Sc4Pd2Ga (space group R-3m) by DFT-r2SCAN => volume 19.9 Å³/atom
BaMgCuGe2 (space group #119) by DFT-r2SCAN => 5p orbital population per Ba atom (occupied states) 6.0, occupied Ba 5p band center relative to the Fermi level -13.29 eV, 3d orbital population per Cu atom (occupied states) 9.8, occupied Cu 3d band center relative to the Fermi level -2.70 eV, 4s orbital population per Ge atom (occupied states) 1.6, occupied Ge 4s band center relative to the Fermi level -8.31 eV
Tl2Pb3HgCl8 (space group #160) by r²SCAN+rVV10 => calculated spin-orbit-corrected direct band-gap energy 2.17 eV
CaMg2WO6 (space group #146) by DFT-r2SCAN => 15 component of the elastic stiffness tensor in Voigt notation 15.6 GPa
L21 HoAu2In by DFT-r2SCAN => 11 component of the elastic stiffness tensor in Voigt notation 123 GPa, 12 component of the elastic stiffness tensor in Voigt notation 97.3 GPa, 44 component of the elastic stiffness tensor in Voigt notation 37.7 GPa
Y5Ru2In2 (space group #64) by DFT-r2SCAN => principal component of the electric field gradient at the ruthenium site 4.32 ×10²¹ V/m², Ru quadrupolar asymmetry parameter ηQ 0.39, modulus of the ruthenium nuclear quadrupole coupling e²Qq/h 48.0 MHz, highest-frequency Ru NQR line 14.0 MHz, principal component of the electric field gradient at the indium site -9.63 ×10²¹ V/m², In quadrupolar asymmetry parameter ηQ 0.95
YCo2NiGa4 (space group #166) by DFT-r2SCAN => 11 component of the elastic stiffness tensor in Voigt notation 228 GPa, 12 component of the elastic stiffness tensor in Voigt notation 82.4 GPa, 13 component of the elastic stiffness tensor in Voigt notation 56.0 GPa, 33 component of the elastic stiffness tensor in Voigt notation 170 GPa, 44 component of the elastic stiffness tensor in Voigt notation 65.0 GPa, 14 component of the elastic stiffness tensor in Voigt notation -35.9 GPa
MgZr4 (space group #87) by DFT-r2SCAN => principal component of the electric field gradient at the magnesium site 0.29 ×10²¹ V/m², Mg quadrupolar asymmetry parameter ηQ 0.00, modulus of the magnesium nuclear quadrupole coupling e²Qq/h 1.40 MHz, highest-frequency Mg NQR line 0.419 MHz, principal component of the electric field gradient at the zirconium site -2.34 ×10²¹ V/m², Zr quadrupolar asymmetry parameter ηQ 0.32